First-principles data

compound; space group; case; theory; remark; result
lithium-doped HfO₂ in the polar Pca2_1 phase, Li on 6.25% of cation sites with compensating V_O on 4.69% of O sites; -; stress-free, one quasi-random Hf30Li2O61 cell; DFT (PBEsol); "not checked against measurements; uncertain, as one strain is very soft"; "Hill bulk modulus 190 GPa; Hill shear modulus 75 GPa"
monoclinic HfO₂; No. 14; Zr dopant on a Hf site neighboring a Nb dopant on a Hf site, charge 0, spin 1/2, about C1 symmetry, nucleus: Nb with 7 O at 2.00 to 2.26 Å, part of the defect and with the most spin; PBEsol on HSE06 geometries; "transition-metal guests' couplings missed their lab check; much of the isotropic part may be the PAW potential's error; the PAW potential put a test molecule's isotropic part far off; the orbital term is left out, and may be large"; isotropic ⁹³Nb hyperfine coupling a -135 MHz
hexagonal NbB₂; No. 191; vacancy-mediated migration of Sb, on Nb's site, paired with a vacancy of Nb; RPBE on r2SCAN geometries; "not checked against measurements; activation energies built on it missed their lab check"; "migration barrier (within the (001) plane) 5.14 eV; upper bound on the migration barrier (in all three dimensions) 7.54 eV; top of the highest hop in which the guest moves (above the lowest guest-vacancy pair) 1.74 eV"
SiO₂/Si₀.₅Ge₀.₅(001) stack with the Si₀.₅Ge₀.₅ coherently strained to silicon; -; "Si atom (bonded to 1 H at 1.46 Å and 3 O at 1.63 to 1.65 Å; bonded to the added H; 2.0 Å into the amorphous SiO2 from the interface) at interstitial H (charge -1; 2.0 Å into the amorphous SiO2 from the interface) in a stack"; r2SCAN ΔSCF on HSE06 geometries; "atoms' shifts narrowly missed their lab check; one small model of the interface; the alloy is an ordered stand-in; the frozen core made Si's shifts 12% too large in test molecules"; core-level Si 2p binding-energy shift (relative to the same atom without the defect) -0.38 eV
cubic PtAl₂; No. 225; fluorite-type structure, in tension along [221], other stresses relaxed; r2SCAN meta-GGA; "not checked against measurements; in r2SCAN an instability sets in before the peak"; engineering tensile strain at the peak stress 30 %
amorphous GeSe₂ network; -; reaction Ge-Se + HBr → Ge-Br + H-Se of one molecule with one Ge-Se bond, at one 2.44 Å bond picked for a low product, with the attacked Ge bonded to 2 Se, and the leaving Se to 2 Ge at an angle of 94° to the bond; PBE0-D3(BJ) on r2SCAN+rVV10 geometries; "barely checked against measurements; a learned potential made the glass; probably about 0.2 eV too low, to judge by coupled cluster on molecules; leaves out any barrier to the bond's final parting"; "transition-state energy (relative to the free gas and the empty glass) 0.13 eV; activation barrier (from the molecule's lowest state beside the bond) 0.39 eV"
amorphous gallium-zinc oxide (2:1 Ga:Zn); -; "O atom (bonded to 2 Ga and 1 Zn; 3.63 Å from the defect) at an O vacancy holding one H (charge +1; as H on metal; the missing O was bonded to 3 Ga; nearest metals Ga at 1.7 Å, Ga at 2.1 Å, Ga at 3.0 Å, Ga at 3.0 Å and Zn at 3.1 Å)"; LAK on r2SCAN geometries; "such values missed their lab check; a learned potential made the glass"; quadrupole coupling C_Q of ¹⁷O 4.66 MHz
a-Si₂N₂O terminated by NH₂ (1.7 nm⁻²), OH (3.4 nm⁻²) and NH (3.4 nm⁻²); -; "surface N atom (bonded to H and 3 Si; donating an H bond to O; 2.0 Å below the adsorbate-free surface's top heavy atom) beside intact adsorbed HfI4, coverage 0.85 per nm²"; HSE06 ΔSCF on r2SCAN+rVV10 geometries; "its lab check passed, but had no case like this; one small patch, and a learned potential made the glass; the surface is metastable, as it has a lower form; a bond of the surface opens"; "core-level N 1s binding energy (from the vacuum level of the adsorbate-free surface, calibrated to one measured line) 404.01 eV; core-level N 1s binding-energy shift (relative to the substrate's own line) 1.74 eV"
HfZrO₄; No. 7; Y dopant on a Zr site, polar orthorhombic phase, Hf and Zr in alternate (001) planes, charge 0, spin 1/2, about C1 symmetry, nucleus: Hf with 7 O at 2.09 to 2.24 Å, 2.11 Å from the atom with the most spin; HSE06 hybrid DFT; "a lower, rearranged state exists; the isotropic part lacks core polarization"; "principal ¹⁷⁷Hf hyperfine value (smallest in size) -18.1 MHz; principal ¹⁷⁷Hf hyperfine value (middle in size) -18.5 MHz; principal ¹⁷⁷Hf hyperfine value (largest in size) -20.2 MHz"
aqueous In-N scission with H₃PO₄ as the etching species (In(OH)₂(H₂O)-NH₂ cluster for InN); -; 3 further explicit waters, etchant at 1 mol/L, a path on which the metal first binds the new group; r2SCAN-D4/SMD//B3LYP-D4; "this method missed its lab check; the change with temperature is unreliable; the metal has fewer neighbors than in many solids, so may react far more easily than its film; the metal may hold too few waters; ωB97M-V's barriers on metals are below measured ones"; "log10 of the Eyring rate per bond in s⁻¹ (80 °C, 1 mol/L of etchant) 4.8; log10 of the Eyring rate per bond in s⁻¹ (160 °C, 1 mol/L of etchant) 6.5"
amorphous indium-zinc oxide (1:1 In:Zn); -; "O atom (bonded to 4 In; 3.22 Å from the defect) at an O vacancy with one H 3.4 Å away (charge -1; as H on metal; the missing O was bonded to 3 In and 1 Zn; the metals nearest to the vacant site are Zn at 1.6 Å, In at 1.9 Å, In at 1.9 Å, In at 2.8 Å and In at 3.4 Å)"; r2SCAN meta-GGA; "such values missed their lab check; a learned potential made the glass; it may ionize in a larger cell; metals trap two of the electrons, and in HSE06 such forms are almost never as stable as charge +1"; "quadrupole coupling C_Q of ¹⁷O 0.95 MHz; field-gradient asymmetry η 0.66"
amorphous 1:2:1 indium-gallium-zinc oxide; -; O atom (bonded to 1 In, 1 Ga and 1 Zn at 1.85 to 2.11 Å), defect-free, quenched sample 6; HSE06 on r2SCAN geometries; "such values missed their lab check; a learned potential made the glass"; quadrupole coupling C_Q of ¹⁷O 5.60 MHz
C ingress at the Al-terminated (100) face of NiAl; -; 1.5 C atoms/nm², from its most stable site on the surface to that up to 2.15 Å deep; BEEF-vdW on rescaled rev-vdW-DF2 geometries; "not checked against measurements; the saddle leads to a state with a displaced host atom"; overall barrier (without zero-point energy) 2.18 eV
interstitial H in amorphous In-Ga-Sn-Zn oxide (In:Ga:Sn:Zn = 2:1:1:2); -; mean over O sites bonded to 3 In + 1 Sn; r2SCAN meta-GGA; "a learned potential made the glass; not checked against measurements"; energy relative to the average O site (charge +1) 0.45 eV
metal-insulator-metal stack (amorphous Al₂O₃, TaN(001) electrodes, O excess of 4.8 atoms/nm²); -; "O atom (bonded to 3 Al at 1.75 to 1.84 Å; 2.8 Å from the defect's centre; 3.6 Å into the amorphous Al2O3 from the electrode's outer plane) at interstitial O (2.0 Å into the amorphous Al2O3 from the electrode's outer plane) in a stack"; r2SCAN ΔSCF; "atoms' shifts narrowly missed their lab check; one small model of the interface; the stack has a lower, rebuilt form; includes a wider rearrangement of the stack; atoms move off their sites; the shift's zero is unsure by a few tenths of an eV"; core-level O 1s binding-energy shift (relative to the mean line 3 to 5.5 Å from the metal in the amorphous Al2O3 without the defect) -0.93 eV
the aqueous cleavage of the Ge-O bond of Ge(GeH3)(OH)2-OGeH3 (a cluster model of germanium's native oxide) by HF; -; 3 further explicit waters, etchant at 1 mol/L, associative path; PBE0-D3(BJ)/SMD//B3LYP-D4; this method missed its lab check; "Gibbs energy barrier at 25 °C (largest rise from the reactants or any minimum reached first) 60.2 kJ/mol; log10 of the Eyring rate per bond in s⁻¹ (25 °C, 1 mol/L of etchant) 2.2"
cubic RuSi; No. 221; in shear on (001) along [100], other stresses relaxed; r2SCAN meta-GGA; "not checked against measurements; approximate; only a few wavevectors were tested"; "true stress at the first instability (by a soft phonon) 10.8 GPa; engineering shear strain at the first instability 10.8 %"
bare, unpassivated (101̄0) AlN; -; "surface N atom (bonded to 3 Al, and to C of the adsorbate; 0.1 Å above the adsorbate-free surface's top heavy atom) beside intact adsorbed W(CO)6, coverage 1.08 per nm²"; r2SCAN ΔSCF on r2SCAN+rVV10 geometries; "its lab check passed, but had no case like this; at best metastable, as a reacted form is lower; a bond of the surface opens"; "core-level N 1s binding energy (from the vacuum level of the adsorbate-free surface, calibrated to one measured line) 402.53 eV; core-level N 1s binding-energy shift (relative to the substrate's own line) 1.42 eV; initial-state part of the N 1s shift (relative to the substrate's own line) 1.37 eV; final-state (screening) part of the N 1s shift (relative to the substrate's own line) 0.05 eV"
rhombohedral ZnInGaO₄; No. 160; Na dopant on an In site, ordered model, charge -2, no free-carrier scattering, 1e20 defects/cm³; r2SCAN + T-matrix and Boltzmann transport; "this method missed its lab check on dopants that give free carriers; the defect's scattering is probably a little low; the change in the bonds probably reaches beyond the atoms calculated; the real, disordered material conducts heat much less well"; mean phonon-defect scattering rate from the force-constant change alone (2 THz) 56 ns⁻¹
interstitial Ta in amorphous Si₂N₂O; -; charge +3, mean over cells' lowest sites; r2SCAN meta-GGA; "this method missed its lab check; a learned potential made the glass; the guest binds to a flaw of the glass in some cells"; distance from Ta to its nearest atom 1.91 Å
polar orthorhombic (Pca21) HfO2 with Er on 6.25% of the cation sites and compensating vacancies on 1.56% of the O sites; -; clamped to the polar phase's (111) plane at +2% biaxial strain, in its own lowest orientation, one quasi-random Hf30Er2O63 cell; r2SCAN+rVV10; not checked against measurements; energy relative to the polar Pca21 film 0.0 meV per formula unit
cleavage of hydrogen from surface-bound CH₄, with CH₃ and H both staying adsorbed, on Ni₂Al₃(101̄1) terminated by aluminum; -; -; rev-vdW-DF2; this method missed its lab check; "activation barrier from the adsorbed reactant 1.09 eV; energy of the transition state relative to the gas-phase reactant 0.95 eV"
Si at the fcc Cu Σ27(115)[11̄0] symmetric tilt grain boundary; -; substituting on the most open Cu site, one solute atom per 1.00 nm²; r2SCAN meta-GGA; this method missed its lab check; segregation energy from a substitutional site in bulk Cu (negative if bound) 0.17 eV
gaseous Fe(acac)3⁺; -; triplet, cation of: tris(acetylacetonato)iron; B2GP-PLYP-D3(BJ)//ωB97X-D3(BJ); "the quintet is spin-contaminated, so the true gap may differ much; a ground state's spin is unsure"; electronic energy of the quintet relative to the triplet 0.15 eV